formula; symmetry; system; theory; work function [eV]
tetragonal RhLaMgGe2 (100) surface; I-4m2; 12.5 Å slab; HSEsol; 3.62